DFT results

Compound  Symmetry  Case  Theory  Remark  Result
hexagonal NiAgS2  P63/mmc, #194  -  r2SCAN  -  N(E) within ~0.2 eV of EF 0.654 states/eV per atom
monoclinic Cu5Ni2Co  C2/m, #12  -  r2SCAN  -  N(E) within ~0.2 eV of EF 0.729 states/eV per atom; spin polarization near EF -55.06 %; largest local magnetic moment (spin contribution) 1.975 μB
VPtSSe3  P3m1  on the lattice of TaPtSSe3  LDA  -  N(E) within ~0.2 eV of EF 0.476 states/eV per atom; spin polarization near EF 64.50 %; largest local magnetic moment (spin contribution) 1.154 μB
MnPtGa2  P4/mmm  -  MS2  not the ground state  N(E) within ~0.2 eV of EF 0.408 states/eV per atom; mean carrier speed at the Fermi energy 4.454 10⁵ m/s; spin polarization near EF -35.02 %; largest local magnetic moment (spin contribution) 2.454 μB
tetragonal Zn3FeLu4  P4/mmm, #123  on the lattice of Sc4FeZn3  HSE06  -  N(E) within ~0.2 eV of EF 0.518 states/eV per atom
ordered GeS1.5Te0.5  -  atomically thin sheet, -0.8% biaxial strain in its plane  LDA  -  N(E) within ~0.2 eV of EF 0.254 states/eV per atom
cubic HgIr7  Fm-3m, #225  -1.5% biaxial strain in the (111) plane  BLYP  -  N(E) within ~0.2 eV of EF 1.012 states/eV per atom
rhombohedral VTa2HfC3  R3m, #160  +2% biaxial strain in the (0001) plane, other dimensions held  PBEsol  -  N(E) within ~0.2 eV of EF 0.756 states/eV per atom; E_strain 14.95 meV per atom; average in-plane stress (σxx + σyy)/2 (tensile > 0) 9.806 GPa
Pt5CoAl4  P4/mmm  -  r2SCAN  -  N(E) within ~0.2 eV of EF 0.473 states/eV per atom; spin polarization near EF -18.54 %; largest local magnetic moment (spin contribution) 2.175 μB
tetragonal Co2Mg2Si  P4/mbm, #127  on the lattice of Mg2Co2Ge  TASK  -  N(E) within ~0.2 eV of EF 0.687 states/eV per atom
tetragonal CoIr3  I4/mmm, #139  -  r2SCAN  -  N(E) within ~0.2 eV of EF 0.749 states/eV per atom; mean carrier speed at the Fermi energy 4.845 10⁵ m/s; spin polarization near EF -16.30 %; largest local magnetic moment (spin contribution) 2.065 μB
tetragonal CoFe2Mn  I4/mmm, #139  -  r2SCAN  -  N(E) within ~0.2 eV of EF 0.788 states/eV per atom; mean carrier speed at the Fermi energy 3.257 10⁵ m/s; spin polarization near EF -47.26 %; largest local magnetic moment (spin contribution) 3.200 μB
orthorhombic VNi2Si  Pmc21, #26  -  LDA  -  N(E) within ~0.2 eV of EF 0.743 states/eV per atom
rhombohedral In4NPSb2  R3m, #160  +3% biaxial strain in the (0001) plane, other dimensions held  PBEsol  -  N(E) within ~0.2 eV of EF 0.162 states/eV per atom; E_strain 15.60 meV per atom; average in-plane stress (σxx + σyy)/2 (tensile > 0) 2.989 GPa
tetragonal Mn2PtCo  I-4m2, #119  -  PBEsol  doubtful: it relaxed to a cell whose proportions differ from the given one's by over 8%  N(E) within ~0.2 eV of EF 1.022 states/eV per atom; mean carrier speed at the Fermi energy 2.176 10⁵ m/s; spin polarization near EF -22.94 %; largest local magnetic moment (spin contribution) 2.756 μB
tetragonal Ag3Ti2  I4/mmm, #139  -  SCAN+rVV10  -  N(E) within ~0.2 eV of EF 0.618 states/eV per atom; spin polarization near EF 3.24 %; largest local magnetic moment (spin contribution) 0.815 μB